TiSe2(0001)/Ag3Sn(100) by r2SCAN+rVV10 → ideal work of separation (W_sep) 0.714 J m⁻², minimum distance across the interface d_min 2.81 Å, Φ(TiSe2) − Φ(Ag3Sn) 0.894 eV
Ir(100)/MoO3(100) by r2SCAN+rVV10 (remark: this method failed a lab check: work of separation) → ideal work of separation (W_sep) 1.26 J m⁻²
AlP(100)/HoN(100) by r2SCAN+rVV10 → ideal work of separation (W_sep) 1.68 J m⁻², minimum distance across the interface d_min 1.88 Å, interface dipole 2.07 eV
Cr(111)/rhombohedral Al2O3(0001) by r2SCAN+rVV10 (remark: this method failed a lab check: work of separation) → ideal work of separation (W_sep) 1.89 J m⁻²
NaBr(110)/TiCoSb(110), fit 2 by r2SCAN+rVV10 → ideal work of separation (W_sep) 1.12 J m⁻², minimum distance across the interface d_min 2.56 Å, interface dipole -1.72 eV
BaS(100)/Lu2O3(100) by r2SCAN+rVV10 → ideal work of separation (W_sep) 1.35 J m⁻², minimum distance across the interface d_min 2.46 Å, interface dipole 0.694 eV
Pnnm CrB4(100) on P63mc AlN(10-10) by r2SCAN+rVV10 (remark: this method failed a lab check: work of separation) → ideal work of separation (W_sep) 3.15 J m⁻²
PbF2(111)/ScTaO4(010), fit 3 by r2SCAN+rVV10 → ideal work of separation (W_sep) 1.05 J m⁻², minimum distance across the interface d_min 2.00 Å, interface dipole -0.371 eV
PbClF(001)/cubic GeTe(100) by r2SCAN+rVV10 → ideal work of separation (W_sep) 0.457 J m⁻², minimum distance across the interface d_min 2.95 Å, interface dipole 0.289 eV
P63mc MgTe(10-10) on Pnma GeSe(100) by r2SCAN+rVV10 → ideal work of separation (W_sep) 0.375 J m⁻², minimum distance across the interface d_min 2.84 Å, interface dipole 0.520 eV
P-3m1 MgCl2(0001) on I-42d AgInSe2(101) by r2SCAN+rVV10 → ideal work of separation (W_sep) 0.150 J m⁻², minimum distance across the interface d_min 3.42 Å, interface dipole -0.0943 eV
TeO3(01-12)/InTaO4(010) by r2SCAN+rVV10 → ideal work of separation (W_sep) 1.78 J m⁻², minimum distance across the interface d_min 1.95 Å, interface dipole 2.22 eV
P4/nmm BaHI(001) on I-42d AgAlTe2(101) by r2SCAN+rVV10 → ideal work of separation (W_sep) 0.162 J m⁻², minimum distance across the interface d_min 3.08 Å, interface dipole -0.232 eV
Pt2B(0001)/AlSb(111)A, fit 2 by r2SCAN+rVV10 (remark: this method failed a lab check: work of separation) → ideal work of separation (W_sep) 2.06 J m⁻²
rhombohedral Al2O3(01-12)/SrWO4(101) by r2SCAN+rVV10 → ideal work of separation (W_sep) 1.05 J m⁻², minimum distance across the interface d_min 1.90 Å, interface dipole 2.67 eV
In(001)/NaBr(100) by r2SCAN+rVV10 (remark: this method failed a lab check: work of separation) → ideal work of separation (W_sep) 0.246 J m⁻²
Ir(100)/MgO(100) by r2SCAN+rVV10 (remark: this method failed a lab check: work of separation) → ideal work of separation (W_sep) 1.09 J m⁻²
Ir3Si(001)/HfN(100) by r2SCAN+rVV10 → ideal work of separation (W_sep) 4.33 J m⁻², minimum distance across the interface d_min 2.68 Å, Φ(Ir3Si) − Φ(HfN) 3.25 eV
MgCl2(0001)/ilmenite-type CaSnO3(0001) by r2SCAN+rVV10 → ideal work of separation (W_sep) 0.254 J m⁻², minimum distance across the interface d_min 2.93 Å, interface dipole 0.139 eV
α-W(110)/BAs(111)B, fit 2 by r2SCAN+rVV10 (remark: this method failed a lab check: work of separation) → ideal work of separation (W_sep) 3.27 J m⁻²
BaNb4O6(001)/MgO(100) by r2SCAN+rVV10 (remark: this method failed a lab check: work of separation) → ideal work of separation (W_sep) 2.00 J m⁻²
P63mc ZnO(10-10) on I-42m Zr3GeO8(001) by r2SCAN+rVV10 → ideal work of separation (W_sep) 1.39 J m⁻², minimum distance across the interface d_min 1.95 Å, interface dipole -0.679 eV
Pnma YScO3(001) on P42/mnm CoF2(100) by r2SCAN+rVV10 → ideal work of separation (W_sep) 2.39 J m⁻², minimum distance across the interface d_min 1.92 Å, interface dipole -1.69 eV
Ti(10-10)/Cr(100) by r2SCAN+rVV10 → ideal work of separation (W_sep) 4.15 J m⁻², minimum distance across the interface d_min 2.50 Å, Φ(Ti) − Φ(Cr) -5.63e-05 eV